Computed values

Within B2GP-PLYP-D3(BJ)//ωB97X-D3(BJ), the gas-phase dissociative ionization e⁻ + Sb(tBu)Cl2 → SbCl2⁺ + tBu + 2 e⁻ (remark: not checked against measurements) is found to have a thermochemical threshold energy at 0 K of 10.55 eV.
the gas-phase dissociative ionization e⁻ + NbHEt4 → NbEt4 + H⁺ + 2 e⁻ was studied in PBE0-D3(BJ)//ωB97X-D3(BJ) (remark: not checked against measurements), where its thermochemical threshold energy at 0 K equals 15.87 eV.
Within PBE0-D3(BJ)//ωB97X-D3(BJ), the gas-phase dissociative ionization e⁻ + Zr(tBu)(OMe)3 → Zr(OMe)3⁺ + tBu + 2 e⁻ (remark: not checked against measurements) is found to have a thermochemical threshold energy at 0 K of 8.33 eV.
Within r2SCAN-D4//ωB97X-D3(BJ), the gas-phase dissociative ionization e⁻ + Mo(CO)5(thf) → Mo(CO)4(thf) + CO⁺ + 2 e⁻ (thf: tetrahydrofuran) (remark: not checked against measurements) is found to have a thermochemical threshold energy at 0 K of 15.41 eV.
Within PBE0-D3(BJ)//ωB97X-D3(BJ), the electron-induced heterolytic cleavage MoCl5(NiPr2) → MoCl4(NiPr2)⁺ + Cl⁻ in the gas phase (remark: not checked against measurements) is found to have a thermochemical threshold energy at 0 K of 5.54 eV.
the gas-phase dissociative ionization e⁻ + Ti(NMe2)2(OH) → Ti(NMe2)(OH) + NMe2⁺ (rearranged) + 2 e⁻ was studied in B2GP-PLYP-D3(BJ)//ωB97X-D3(BJ) (remark: not checked against measurements), where its thermochemical threshold energy at 0 K equals 9.35 eV.
the gas-phase dissociative ionization e⁻ + Mg(iPr)2 → Mg(iPr) + iPr⁺ + 2 e⁻ was studied in ωB97M-V//ωB97X-D3(BJ) (remark: not checked against measurements), where its thermochemical threshold energy at 0 K equals 9.34 eV.
the gas-phase dissociative electron attachment e⁻ + Mo(acac)3 → Mo(acac)2 + acac⁻ (acac: acetylacetonato) was studied in ωB97M-V//ωB97X-D3(BJ) (remark: not checked against measurements), where its thermochemical threshold energy at 0 K equals 1.37 eV.